Computed values

With LAK, we obtain for Al3Ni5 (No. 65) (after r2SCAN structural relaxation, unit cell with c < a < b) a product ρλ of resistivity and mean free path (constant mean free path, along a) of 10.2 ×10⁻¹⁶ Ω m², a product ρλ of resistivity and mean free path (constant mean free path, along b) of 20.2 ×10⁻¹⁶ Ω m², a product ρλ of resistivity and mean free path (constant mean free path, along c) of 11.4 ×10⁻¹⁶ Ω m² and a product ρλ of resistivity and mean free path (constant mean free path, from the conductivity's mean over directions) of 12.8 ×10⁻¹⁶ Ω m².